DFT results

- Pt5ZnP (space group P4/mmm), at 2.5 GPa: PBEsol DOS within ~0.2 eV of E_F 0.446 states/eV per atom
- trigonal W2Ru (space group P-3m1): r2SCAN heat of formation 0.23 eV/atom
- L12 trinickel aluminide, (001)-plane biaxial strain: -1%: PET-OMat-S (machine-learned potential) strain energy E_s 1.511 meV atom⁻¹, mean in-plane stress σ_∥ (positive = tensile) -2.222 GPa
- vanadium(III) iodide, 2D sheet: HSE06 (remark: doubtful: the run may have ended in a false, metastable or unconverged electronic or spin state) work function Φ 5.93 eV